We ran r²SCAN on tetragonal Br4 Cs1 In1 K2 [I4/mmm, no. 139] (remark: doubtful: the cell and its end members may not have kept one structure) and found that its energy of mixing from K3InBr4 and Cs3InBr4 in the I4/mmm structure is 20.79 meV/atom.